Computed values

[r2SCAN + spin-orbit coupling] Ba2CaPd3O6 in Fmmm, electrons: Seebeck coefficient at 300 K (doping 1e+18 per cm³) = -741 μV/K, Seebeck coefficient at 300 K (doping 1e+19 per cm³) = -542 μV/K, Seebeck coefficient at 300 K (doping 1e+20 per cm³) = -344 μV/K, Seebeck coefficient at 300 K (doping 1e+21 per cm³) = -149 μV/K